Computed values

Compound, Symmetry, Case, Method, Remark, Result
monoclinic BaSi₂O₄(OH)₂·2H₂O (100) surface, P2₁/c, "top layer H (out of OH), then a half layer of O₂H₂, H, O (out of OH) and O", r2SCAN, -, energy of the lowest unoccupied surface state below the CBM 0.44 eV; directionally averaged tensile surface stress 0.5 N/m
β-molybdenum disilicide (10-10) surface, P6₂22, "top layer a half layer of Mo, then 2 Si", r2SCAN, -, calculated band gap at the surface 0.00 eV
Mn₀.₇₅In₀.₂₅Pd₃, I4/mmm, random solid solution, r2SCAN, -, heat of formation -0.4 eV/atom
Sr2GeO4, Pna21, interstitial Ge, HSE06, further charges may be stable, trap level Et − Ev (4+/2+) 2.08 eV; trap depth Ec − Et (4+/2+) 3.39 eV; trap level Et − Ev (2+/0) 3.41 eV; trap depth Ec − Et (2+/0) 2.07 eV
monoclinic Ag₂PdP₂O₇ (20-1) surface, C2/c, "top layer a half layer of PdO₂, then O, from the bulk band edges", HSE06, -, electron affinity 4.9 eV
β-gallium oxide, -, V_Ga-V_O, r2SCAN, a lower state of v_Ga–v_O(+2) may be missing; v_Ga–v_O can rearrange into a lower defect, metastable trap level Et − Ev (2+/+) 0.17 eV
vacancy-ordered double perovskite cesium hexachloroplatinate (331) surface, Fm-3m, "top layer 2 Cl, then CsCl, from the bulk band edges", r2SCAN+rVV10, -, electron affinity 5.0 eV
K4BeP2, R-3m, "Ba on K's site, site 6c at 0 0 0.21", r2SCAN+rVV10 with HSE06 band edges, further charges may be stable, trap level Et − Ev (+/0) 1.81 eV; trap depth Ec − Et (+/0) 0.08 eV